Simulation summary

low-density non-crystalline InGaZnO₄ (mass density 5.53 g/cm³), 96 O atoms, defect-free, quenched sample 5
functional: r2SCAN
remark: not checked against measurements; a learned potential made the glass
one-sigma scatter of initial-state 1s BE shifts among O atoms: 0.41 eV
lowest initial-state O 1s core-level shift (CLS) with respect to the mean binding energy: -0.94 eV
initial-state E_B,max − ⟨E_B⟩ for the O 1s level of these atoms: 0.98 eV